Computed values

RPBE ΔSCF on r2SCAN+rVV10 geometries gives an N atom (bonded to 2 C and Sn, and to Ta of the surface; one of 2 alike) of intact adsorbed Sn(NMe2)4 on clean cubic TaN(100) in a distorted geometry (at a coverage of 0.65/nm²) (remark: not checked against measurements; the thin slab distorts; the surface is metastable, as it has a lower form; the slab is probably too thin, so it may be 0.4 eV off; at best metastable, as a reacted form is lower) a core-level N 1s binding-energy shift (relative to N bonded to 2 C and Sn in gaseous Sn(NMe2)4, after adding the adsorbate-free surface's work function) of -0.67 eV.
PBEsol ΔSCF on HSE06 geometries predicts that an N atom (bonded to 1 H at 1.00 Å and 3 Ga at 1.95 to 1.96 Å; bonded to the added H; 3.8 Å into the GaN from the interface at the N face (000-1) of GaN) at interstitial H (charge +1; 2.8 Å into the GaN from the interface at the N face (000-1) of GaN) in a stack of Al0.25Ga0.75N grown pseudomorphically on GaN(0001) (remark: atoms' shifts narrowly missed their lab check; one small model of the interface; the alloy is an ordered stand-in) has a core-level N 1s binding-energy shift (relative to the mean line inside the GaN without the defect) of 1.07 eV, an initial-state part of the N 1s shift (relative to the mean line inside the GaN without the defect) of 0.68 eV and a final-state (screening) part of the N 1s shift (relative to the mean line inside the GaN without the defect) of 0.39 eV.
HSE06 ΔSCF on r2SCAN geometries gives the complex formed by a Nb-for-Zr substitution and a N-for-O substitution in baddeleyite (O2Zr) (charge 0, on the O site with 4 Zr at 2.15 to 2.27 Å, atom: N with 1 Nb at 1.95 Å and 3 Zr at 2.20 to 2.32 Å, part of the defect) (remark: such values missed their lab check) a core-level N 1s binding-energy shift (relative to N on O's site at charge -1) of 0.69 eV.
r2SCAN ΔSCF on HSE06 geometries predicts that an N atom (bonded to 3 Si at 1.77 to 1.81 Å; 1.5 Å from the defect's centre; 1.9 Å into the Si from the interface) at a Si vacancy (charge 0; 2.5 Å into the Si from the interface) in a stack of Si3N4 layer on the (001) surface of silicon (remark: atoms' shifts narrowly missed their lab check; one small model of the interface; atoms move off their sites; includes this model's interface dipole) has a core-level N 1s binding-energy shift (relative to the mean line inside the amorphous Si3N4 without the defect) of -0.25 eV.
r2SCAN ΔSCF on HSE06 geometries predicts that an N atom (bonded to 3 Ga at 1.90 to 1.92 Å and 1 Al at 2.06 Å; 3.3 Å from the defect's centre; 1.0 Å into the GaN from the interface at the N face (000-1) of GaN) at an N dangling bond (backed by three Ga) with S in place of the N (charge 0; 0.6 Å into the GaN from the interface at the N face (000-1) of GaN) in a stack of Al2SiO5 layer on the (0001) surface of GaN (remark: atoms' shifts narrowly missed their lab check; one small model of the interface) has a core-level N 1s binding-energy shift (relative to the mean line inside the GaN without the defect) of -0.64 eV.
HSE06 ΔSCF gives an N atom (bonded to 1 Si at 1.78 Å, 1 Al at 1.92 Å and 2 Ga at 1.99 to 2.07 Å; 0.0 Å from the defect's centre; 0.6 Å into the Al0.25Ga0.75N from the interface at the N face (000-1) of Al0.25Ga0.75N) at an N dangling bond (backed by two Ga and one Al) (charge +1; 0.6 Å into the Al0.25Ga0.75N from the interface at the N face (000-1) of Al0.25Ga0.75N) in a stack of Al0.25Ga0.75N capped with Si3N4 on its polar surfaces (remark: atoms' shifts narrowly missed their lab check; one small model of the interface; the defect has rebonded away from its first site) a core-level N 1s binding-energy shift (relative to the same atom without the defect) of 0.22 eV.
PBEsol ΔSCF on r2SCAN+rVV10 geometries predicts that an N atom (in C9H17N2Zr; bonded to 2 C and Zr, and to Hf of the surface; one of 2 alike) of the adsorbed product of the step O-H* + ZrCp(NMe2)3 → O-Zr(C5H5)(NMe2)2* + HNMe2 on hydroxylated monoclinic HfO2 (001) facet with 7.6 μ-OH groups per nm² (at a coverage of 0.95/nm²) (remark: not checked against measurements; the product may have lower forms) has a core-level N 1s binding-energy shift (relative to N bonded to 2 C and Zr in gaseous ZrCp(NMe2)3, a mean over 3 such atoms) of -0.10 eV.
HSE06 ΔSCF on r2SCAN+rVV10 geometries gives an N atom (in C10H26HfN3; bonded to H, C and Hf; accepting an H bond from O) of the adsorbed product of the step O-Hf(NEt2)3* → O-Hf(NHEt)(NEt2)2* + CH2=CH2 (earlier: Hf(NEt2)4 binds at O-H and loses NEt2 as HNEt2) on α-cristobalite SiO2 (101) with silanol number αOH = 4.9 nm⁻² (single silanols) (at a coverage of 0.61/nm²) (remark: not checked against measurements; the product may have lower forms) a core-level N 1s binding-energy shift (relative to N bonded to 2 C and Hf in gaseous Hf(NEt2)4) of 0.52 eV.
PBEsol ΔSCF on r2SCAN+rVV10 geometries gives an N atom (bonded to 2 C and Ta, and to Si of the surface) of intact adsorbed Ta(NtBu)(NEt2)3 on NiSi(010) (clean surface, Pnma indexing, b = shortest axis) (at a coverage of 0.44/nm²) (remark: not checked against measurements; the thin slab distorts; the surface is metastable, as it has a lower form) a core-level N 1s binding-energy shift (relative to N bonded to 2 C and Ta in gaseous Ta(NtBu)(NEt2)3, after adding the adsorbate-free surface's work function) of 1.13 eV.
r2SCAN ΔSCF on r2SCAN+rVV10 geometries predicts that an N atom (bonded to 2 C and Ta, and to Si of the surface; one of 2 alike) of intact adsorbed Ta(NtBu)(NEt2)3 on bare β-Si3N4(0001) (coverage 0.67 per nm²) (remark: not checked against measurements; the surface is metastable, as it has a lower form) has a core-level N 1s binding-energy shift (relative to N bonded to 2 C and Ta in gaseous Ta(NtBu)(NEt2)3) of 2.01 eV, an initial-state part of the N 1s shift (relative to N bonded to 2 C and Ta in gaseous Ta(NtBu)(NEt2)3) of 3.01 eV and a final-state (screening) part of the N 1s shift (relative to N bonded to 2 C and Ta in gaseous Ta(NtBu)(NEt2)3) of -1.00 eV.
r2SCAN ΔSCF on r2SCAN+rVV10 geometries predicts that an N atom (in C4H12GaN2; bonded to 2 C and Ga) of the adsorbed product of the step O-H* + Ga(NMe2)3 → O-Ga(NMe2)2* + HNMe2 on hydroxylated w-ZnO(0001) with a bridging OH coverage of 5.6 nm⁻² (at a coverage of 0.92/nm²) (remark: not checked against measurements; the slab has an unscreened polarization field; the product may have lower forms) has a core-level N 1s binding-energy shift (relative to N bonded to 2 C and Ga in gaseous Ga(NMe2)3) of -2.82 eV, an initial-state part of the N 1s shift (relative to N bonded to 2 C and Ga in gaseous Ga(NMe2)3) of -1.99 eV and a final-state (screening) part of the N 1s shift (relative to N bonded to 2 C and Ga in gaseous Ga(NMe2)3) of -0.83 eV.
HSE06 ΔSCF on r2SCAN+rVV10 geometries predicts that an N atom (in H3N2; bonded to H and N, and to Ti of the surface; accepting an H bond from O) of the adsorbed product of the step OH* + N2H4 → NHNH2* + H2O on TiO2(001) (anatase, hydroxylated, terminal OH at 4.7 nm⁻²) (at a coverage of 0.78/nm²) (remark: not checked against measurements; the real surface's full reconstruction is left out; the product may have lower forms) has a core-level N 1s binding-energy shift (relative to N bonded to 2 H and N in gaseous N2H4) of -1.13 eV.